When the intermediate in the aqueous oxidation of the Ge-Ge bond of GeH2(OH)-GeH3 (a cluster model of germanium) by peracetic acid with HF (3 further explicit waters, etchant at 1 mol/L, its parts already together, multistep oxidation; at this point: adduct) is calculated with ωB97M-V/SMD//B3LYP-D4, the WBI of the Ge–Ge bond to the leaving group is 0.97, the central Ge atomic charge (IAO) is 0.65 e and the partial charge on the leaving germanium from intrinsic atomic orbital analysis is 0.27 e.